Simulation summary

According to HSE, In3GaPSb3 in #6 has a calculated energy band gap of 0.00 eV.
At the SCAN+rVV10 level, Hf2PtNiGe2 in R3m shows an electron effective mass m* of 0.66 m0.
According to SevenNet-0 (machine-learned potential), the magnesium zirconium tantalum nitride Mg2ZrTaN4 in #10 has a polycrystalline shear modulus in the Voigt-Reuss-Hill approximation of 90.57 GPa, a Young's modulus E in the Hill approximation of 236.0 GPa, a Poisson's ratio ν_H in the Hill approximation of 0.303, a longitudinal sound speed in the polycrystalline material of 6.749 km/s, a S-wave velocity of the polycrystalline material of 3.590 km/s and a θ_D from the mean sound velocity of 534.9 K.
At the GGA-PBEsol level, the strontium aluminum gallium selenide SrAlGaSe4 in #40 shows a lowest zone-center optical phonon frequency (negative if imaginary) of 47.39 cm⁻¹, a relative permittivity ε_r (electronic contribution, averaged over directions) of 6.240 and a static refractive index n(0) averaged over directions of 2.498.
According to r²SCAN, BaPtSn2Si in I4mm (remark: without LO-TO splitting) has a highest Γ-point phonon frequency of 314 cm⁻¹.
At the MACE-MPA-0 (machine-learned potential) level, intermetallic TiRhCu2 in #139 shows a c44 of 116.8 GPa, a Poisson's ratio ν_H in the Hill approximation of 0.335, a longitudinal sound speed in the polycrystalline material of 5.729 km/s, a S-wave velocity of the polycrystalline material of 2.852 km/s and a θ_D from the mean sound velocity of 401.1 K.
According to vdW-DF-C09, intermetallic Pd2NiAl3 in #123 has a D(E) averaged from about 0.2 eV below to about 0.2 eV above E_F of 0.358 states/eV per atom.
According to GGA-PBEsol, In3VSe4 in I-43m has a lowest zone-center optical phonon frequency (negative if imaginary) of 28.19 cm⁻¹.
At the HSE level, intermetallic SrCa2Au in #99 shows a calculated energy band gap of 0.00 eV.
At the GGA-PBEsol level, BAl5N4P2 in #156 shows an E_form of -0.95 eV/atom.
At the r²SCAN+D3(BJ) level, N2S3O in #9 (pressure: 4 GPa) (remark: without LO-TO splitting) shows a highest Γ-point phonon frequency of 1086 cm⁻¹.
At the HSE level, 2H-SiC (-1.5% strain applied along the [0001] axis) shows a calculated direct gap E_g,dir of 5.006 eV. Experimentally, unstrained SiC (cubic, F-43m) has a smallest direct gap of 6.0 eV (300 K).